DFT results

Formula	Symmetry	Functional	Result
Sc2NiPt3Ga2	P3m1, no. 156	DFT (r2SCAN)	states at the Fermi level per eV per atom of its element (Sc 3d) 0.73; states at the Fermi level per eV per atom of its element (Ni 3d) 0.54; states at the Fermi level per eV per atom of its element (Pt 5d) 0.22; states at the Fermi level per eV per atom of its element (Ga 4s) 0.039; states at the Fermi level per eV per atom of its element (Ga 4p) 0.75
Nb2CoPt9	P4/mmm, no. 123	DFT (r2SCAN)	states at the Fermi level per eV per atom of its element (Nb 4d) 0.29; states at the Fermi level per eV per atom of its element (Co 3d) 0.74; states at the Fermi level per eV per atom of its element (Pt 5d) 0.28
Au3Cd5	I4/mcm, no. 140	DFT (r2SCAN)	states at the Fermi level per eV per atom of its element (Au 5d) 0.024; states at the Fermi level per eV per atom of its element (Cd 4d) 0.003
In3Ga2Sn3	Immm	DFT (r2SCAN)	states at the Fermi level per eV per atom of its element (In 5s) 0.15; states at the Fermi level per eV per atom of its element (In 5p) 0.26; states at the Fermi level per eV per atom of its element (Ga 4s) 0.11; states at the Fermi level per eV per atom of its element (Ga 4p) 0.31; states at the Fermi level per eV per atom of its element (Sn 5s) 0.086; states at the Fermi level per eV per atom of its element (Sn 5p) 0.45
Mg5AlSn4	P4/mmm, no. 123	DFT (r2SCAN)	states at the Fermi level per eV per atom of its element (Al 3p) 0.43; states at the Fermi level per eV per atom of its element (Sn 5s) 0.077; states at the Fermi level per eV per atom of its element (Sn 5p) 0.43
Zr2Ru5B2Sb	P4/mbm, no. 127	DFT (r2SCAN)	states at the Fermi level per eV per atom of its element (Zr 4d) 0.31; states at the Fermi level per eV per atom of its element (Ru 4d) 0.35; states at the Fermi level per eV per atom of its element (B 2p) 0.11; states at the Fermi level per eV per atom of its element (Sb 5s) 0.006; states at the Fermi level per eV per atom of its element (Sb 5p) 0.071
Hf3Mo2Zn	Cmmm	DFT (r2SCAN)	states at the Fermi level per eV per atom of its element (Hf 5d) 0.67; states at the Fermi level per eV per atom of its element (Mo 4d) 1.02; states at the Fermi level per eV per atom of its element (Zn 3d) 0.021
La2PdSi3	Imm2, no. 44	DFT (r2SCAN)	states at the Fermi level per eV per atom of its element (La 5d) 0.60; states at the Fermi level per eV per atom of its element (La 4f) 0.061; states at the Fermi level per eV per atom of its element (Pd 4d) 0.15; states at the Fermi level per eV per atom of its element (Si 3p) 0.16
Sr2ScPt4Si3	P-4m2, no. 115	DFT (r2SCAN)	states at the Fermi level per eV per atom of its element (Sr 4d) 0.34; states at the Fermi level per eV per atom of its element (Sc 3d) 0.51; states at the Fermi level per eV per atom of its element (Pt 5d) 0.24; states at the Fermi level per eV per atom of its element (Si 3p) 0.39
Sc5Se6	C2/m, no. 12	DFT (r2SCAN)	states at the Fermi level per eV per atom of its element (Sc 3d) 0.93; states at the Fermi level per eV per atom of its element (Se 4p) 0.067
SrCdSi	P63/mmc, no. 194	DFT (r2SCAN)	states at the Fermi level per eV per atom of its element (Sr 4d) 0.13; states at the Fermi level per eV per atom of its element (Cd 4d) 0.001; states at the Fermi level per eV per atom of its element (Si 3p) 0.029
Ca3PtIn3Sn2	P-62m	DFT (r2SCAN)	states at the Fermi level per eV per atom of its element (Ca 3d) 0.19; states at the Fermi level per eV per atom of its element (Pt 5d) 0.071; states at the Fermi level per eV per atom of its element (In 5s) 0.050; states at the Fermi level per eV per atom of its element (In 5p) 0.25; states at the Fermi level per eV per atom of its element (Sn 5s) 0.007; states at the Fermi level per eV per atom of its element (Sn 5p) 0.32
Gd2PCl2	P-3m1, no. 164	r2SCAN+rVV10	states at the Fermi level per eV per atom of its element (Gd 5d) 0.59; states at the Fermi level per eV per atom of its element (Gd 4f) 0.092; states at the Fermi level per eV per atom of its element (P 3p) 0.055; states at the Fermi level per eV per atom of its element (Cl 3p) 0.042
YCuAu4Ga2	R-3m, no. 166	DFT (r2SCAN)	states at the Fermi level per eV per atom of its element (Y 4d) 0.55; states at the Fermi level per eV per atom of its element (Cu 3d) 0.099; states at the Fermi level per eV per atom of its element (Au 5d) 0.087; states at the Fermi level per eV per atom of its element (Ga 4s) 0.093; states at the Fermi level per eV per atom of its element (Ga 4p) 0.40
LaYRhPt	Amm2, no. 38	DFT (r2SCAN)	states at the Fermi level per eV per atom of its element (La 5d) 0.60; states at the Fermi level per eV per atom of its element (La 4f) 0.062; states at the Fermi level per eV per atom of its element (Y 4d) 0.69; states at the Fermi level per eV per atom of its element (Rh 4d) 0.20; states at the Fermi level per eV per atom of its element (Pt 5d) 0.096
Rb2UTe4	I4/mmm, no. 139	r2SCAN+rVV10	states at the Fermi level per eV per atom of its element (U 6d) 0.019; states at the Fermi level per eV per atom of its element (U 5f) 1.08; states at the Fermi level per eV per atom of its element (Te 5s) 0.001; states at the Fermi level per eV per atom of its element (Te 5p) 0.14
Y3Mg3RhAl2	P-62m, no. 189	DFT (r2SCAN)	states at the Fermi level per eV per atom of its element (Y 4d) 1.34; states at the Fermi level per eV per atom of its element (Rh 4d) 0.44; states at the Fermi level per eV per atom of its element (Al 3p) 0.79
Ti6BeSb2	P-62m, no. 189	DFT (r2SCAN)	states at the Fermi level per eV per atom of its element (Ti 3d) 0.82; states at the Fermi level per eV per atom of its element (Sb 5s) 0.003; states at the Fermi level per eV per atom of its element (Sb 5p) 0.054
SrGaGe3	P21/m, no. 11	DFT (r2SCAN)	states at the Fermi level per eV per atom of its element (Sr 4d) 0.30; states at the Fermi level per eV per atom of its element (Ga 4s) 0.064; states at the Fermi level per eV per atom of its element (Ga 4p) 0.10; states at the Fermi level per eV per atom of its element (Ge 4s) 0.047; states at the Fermi level per eV per atom of its element (Ge 4p) 0.29
LaNiAl4	Pmma, no. 51	DFT (r2SCAN)	states at the Fermi level per eV per atom of its element (La 5d) 1.29; states at the Fermi level per eV per atom of its element (La 4f) 0.14; states at the Fermi level per eV per atom of its element (Ni 3d) 0.54; states at the Fermi level per eV per atom of its element (Al 3p) 0.26
WMo2	Cmmm, no. 65	DFT (r2SCAN)	states at the Fermi level per eV per atom of its element (W 5d) 0.31; states at the Fermi level per eV per atom of its element (Mo 4d) 0.49
Rh2ZnGa2	P4/mbm, no. 127	DFT (r2SCAN)	states at the Fermi level per eV per atom of its element (Rh 4d) 0.45; states at the Fermi level per eV per atom of its element (Zn 3d) 0.009; states at the Fermi level per eV per atom of its element (Ga 4s) 0.025; states at the Fermi level per eV per atom of its element (Ga 4p) 0.27
CoNi9Rh2	P4/mmm, no. 123	DFT (r2SCAN)	states at the Fermi level per eV per atom of its element (Co 3d) 0.80; states at the Fermi level per eV per atom of its element (Ni 3d) 0.94; states at the Fermi level per eV per atom of its element (Rh 4d) 0.91
AgAuSn	R-3m, no. 166	DFT (r2SCAN)	states at the Fermi level per eV per atom of its element (Ag 4d) 0.050; states at the Fermi level per eV per atom of its element (Au 5d) 0.073; states at the Fermi level per eV per atom of its element (Sn 5s) 0.068; states at the Fermi level per eV per atom of its element (Sn 5p) 0.47
ScZrZn	I4mm, no. 107	DFT (r2SCAN)	states at the Fermi level per eV per atom of its element (Sc 3d) 1.10; states at the Fermi level per eV per atom of its element (Zr 4d) 1.32; states at the Fermi level per eV per atom of its element (Zn 3d) 0.012
RaRh4O8	R-3m, no. 166	DFT (r2SCAN)	states at the Fermi level per eV per atom of its element (Ra 6d) 0.036; states at the Fermi level per eV per atom of its element (Rh 4d) 0.96; states at the Fermi level per eV per atom of its element (O 2p) 0.30
Ti5Ga3	P63/mcm, no. 193	DFT (r2SCAN)	states at the Fermi level per eV per atom of its element (Ti 3d) 0.69; states at the Fermi level per eV per atom of its element (Ga 4s) 0.004; states at the Fermi level per eV per atom of its element (Ga 4p) 0.066
TiRhIrGa	F-43m, no. 216	DFT (r2SCAN)	states at the Fermi level per eV per atom of its element (Ti 3d) 0.51; states at the Fermi level per eV per atom of its element (Rh 4d) 0.55; states at the Fermi level per eV per atom of its element (Ir 5d) 0.42; states at the Fermi level per eV per atom of its element (Ga 4s) 0.024; states at the Fermi level per eV per atom of its element (Ga 4p) 0.17
RhIrAl2	Fm-3m, no. 225	DFT (r2SCAN)	states at the Fermi level per eV per atom of its element (Rh 4d) 0.49; states at the Fermi level per eV per atom of its element (Ir 5d) 0.36; states at the Fermi level per eV per atom of its element (Al 3p) 0.11
TiPdPt14	P4/mmm, no. 123	DFT (r2SCAN)	states at the Fermi level per eV per atom of its element (Ti 3d) 0.39; states at the Fermi level per eV per atom of its element (Pd 4d) 1.19; states at the Fermi level per eV per atom of its element (Pt 5d) 1.30
Y6CuAg5	Immm, no. 71	DFT (r2SCAN)	states at the Fermi level per eV per atom of its element (Y 4d) 0.76; states at the Fermi level per eV per atom of its element (Cu 3d) 0.089; states at the Fermi level per eV per atom of its element (Ag 4d) 0.054
Co4Ni4Pt5	I4/m, no. 87	DFT (r2SCAN)	states at the Fermi level per eV per atom of its element (Co 3d) 0.90; states at the Fermi level per eV per atom of its element (Ni 3d) 0.60; states at the Fermi level per eV per atom of its element (Pt 5d) 0.32